Calculated properties

formula, symmetry, case, theory, remark, extrinsic diffusion activation energy (fixed vacancy concentration) [eV]
Ni3Si, Pm-3m, "vacancy-assisted magnesium migration, replacing nickel, with a nickel-site vacancy as its partner", RPBE on r2SCAN geometries, the same calculation in r2SCAN missed its lab check; an upper bound, 0.78